DFT results

According to GGA-PBEsol, a neutral vacant O site (VO) in HfSn2O6 (Pnnm, no. 58) (O-rich) has a formation energy E_f of 4.19 eV.

According to r²SCAN, a neutral vacant O site (VO) in normal spinel Mg2TiO4 (Fd-3m, no. 227) (O-rich) has a formation energy E_f of 6.92 eV.

According to r2SCAN+rVV10, a neutral Te vacancy in Cu2ZnGeTe4 (I-4) (Te-rich) has a formation energy E_f of 2.14 eV.

According to r²SCAN, a neutral vacant N site (VN) in Ta4N5 (I4/m, no. 87) (N-rich) has a formation energy E_f of 2.66 eV.

According to r²SCAN, a neutral vacant Zn site (VZn) in PtZn2Al (F-43m, no. 216) (Zn-rich) has a formation energy E_f of -1.72 eV.

According to r²SCAN, a neutral vacant O site (VO) in pyrochlore Mn2Sc2O7 (O-rich) has a formation energy E_f of 2.87 eV.

According to r²SCAN, a neutral vacant Pb site (VPb) in K2Pb2O3 (I213, no. 199) (Pb-rich) has a formation energy E_f of 3.58 eV.

According to r²SCAN, a neutral vacant O site (VO) in K2HfO3 (P63/mcm, no. 193) (O-rich) has a formation energy E_f of 6.96 eV.